Calculated properties

With r2SCAN meta-GGA, we obtain for Fe8 N1 (I4/mmm) a shear modulus μ of 83 GPa and a Young's modulus E of 217 GPa. With r2SCAN meta-GGA, we obtain for Co7 Ni1 (Fm-3m) a shear modulus μ of 92 GPa and a Young's modulus E of 240 GPa. With r2SCAN meta-GGA, we obtain for Ni2 Sc1 Si3 (I4/mmm) a shear modulus μ of 84 GPa and a Young's modulus E of 212 GPa. Calculations on VOF (P41212) with r2SCAN+U yield a shear modulus μ of 72 GPa and a Young's modulus E of 189 GPa.